DFT results

calcium mercury bromide (Ca$_2$HgBr$_6$) [R$\bar{3}$] was studied in r2SCAN, where its CBM effective mass equals 1.10 m_e.
α-quartz-type GaAsO4 [P3121] was studied in r²SCAN+rVV10, where its CBM effective mass equals 0.42 m_e.
Pb$_2$ZnTeO$_6$ [Fm$\bar{3}$m] was studied in r²SCAN+rVV10, where its CBM effective mass equals 0.32 m_e.
Y(TeO3)F [P21/m] was studied in r²SCAN+rVV10, where its CBM effective mass equals 1.42 m_e.
InGa(BO$_3$)$_2$ [P312] was studied in r²SCAN+rVV10, where its CBM effective mass equals 0.37 m_e.
Within r²SCAN+rVV10, lead magnesium fluoride (PbMgF$_6$) [R$\bar{3}$] is found to have a CBM effective mass of 0.84 m_e.
CdSb$_2$O$_4$ [C2/m] was studied in r²SCAN+D4, where its CBM effective mass equals 0.79 m_e.
NaGe$_2$N$_3$ [Cmc2$_1$] was studied in r2SCAN, where its CBM effective mass equals 0.29 m_e.